DD-r²SCANH with spin-orbit coupling predicts that CaLu2O4 in Pnma has a bandgap difference (lowest direct − fundamental, DD-r2SCANH) of 0.00 eV.
DD-r²SCANH with spin-orbit coupling predicts that BaCu2ZrSe4 in C2/m, no. 12 has a bandgap difference (lowest direct − fundamental, DD-r2SCANH) of 0.00 eV.
DD-r²SCANH with spin-orbit coupling gives KLaTe2 in R-3m a bandgap difference (lowest direct − fundamental, DD-r2SCANH) of 0.66 eV.
DD-r²SCANH with spin-orbit coupling gives Mg3TeO6 in R-3 a bandgap difference (lowest direct − fundamental, DD-r2SCANH) of 0.22 eV.